Calculated properties

- BiSnSbSe4, two-dimensional structure: DFT-LDA electron affinity χ 5.33 eV
- AlPN2, two-dimensional structure, both in-plane lattice constants changed by -0.8%: HSE electron affinity χ 3.91 eV
- GaAsP2, two-dimensional structure, +0.75% uniaxial strain along the shortest lattice vector: HSE06@PBE (remark: doubtful) electron affinity χ 4.97 eV
- GeBiSbTe4, two-dimensional structure: DFT-LDA (remark: doubtful) electron affinity χ 4.18 eV
- GeSb2Se2Te2, two-dimensional structure, both in-plane lattice constants changed by +1.5%: RPBE (remark: doubtful) electron affinity χ 5.31 eV
- GaTlS2, two-dimensional structure: GGA-PBEsol (remark: doubtful) electron affinity χ 5.34 eV
- CrOCl, two-dimensional structure: GGA-PBE electron affinity χ 4.75 eV
- Bi2S3, two-dimensional structure, +3% uniaxial strain along the shortest lattice vector: HSE06@PBE electron affinity χ 5.35 eV
- Tl4O3, two-dimensional structure, both in-plane lattice constants changed by +2%: GGA-PBEsol electron affinity χ 3.66 eV
- GeSe, two-dimensional structure: HSE03 electron affinity χ 3.20 eV
- MnBi2Te4, sheet, +1% biaxial strain in its plane: GGA-PBE electron affinity χ 4.19 eV
- Sb2Te3, two-dimensional structure, +1.6% uniaxial strain along the shortest lattice vector: DFT-LDA electron affinity χ 4.48 eV
- SnGeBi4Te8, two-dimensional structure: r²SCAN electron affinity χ 4.23 eV
- MoSe2, sheet, -3% biaxial strain in its plane: HSE electron affinity χ 3.62 eV
- Bi2Se3, two-dimensional structure: r2SCAN+D3(BJ) electron affinity χ 4.31 eV
- CdGeI6, sheet, +0.8% biaxial strain in its plane: GGA-PBE electron affinity χ 5.66 eV
- WMoS4, sheet, -1% biaxial strain in its plane: r²SCAN electron affinity χ 4.05 eV
- BAs, sheet: r2SCAN+D3(BJ) electron affinity χ 4.10 eV
- In2SeS, two-dimensional structure, both in-plane lattice constants changed by -1.2%: r²SCAN (remark: doubtful) electron affinity χ 4.28 eV
- InSb3Te6, two-dimensional structure: PBE+D3(BJ) (remark: doubtful) electron affinity χ 4.67 eV
- InSe, two-dimensional structure: GGA-PBEsol electron affinity χ 3.71 eV
- PbO, two-dimensional structure, -2.4% in-plane uniaxial strain perpendicular to the shortest lattice vector: HSE03 electron affinity χ 1.85 eV
- Sn2N2ClBr, two-dimensional structure: HSE (remark: doubtful) electron affinity χ 6.03 eV
- MoWSe4, two-dimensional structure: HSE electron affinity χ 3.53 eV